Calculated properties

DFT-HSE06 gives AsBaO₆Os (space group P312, trigonal) (remark: not the ground state) a maximum local spin moment of 1.643 μ_B.
DFT-r2SCAN gives Ag₂Lu₃O₄Y (space group Amm2, orthorhombic) a ΔHf of -2.63 eV atom⁻¹.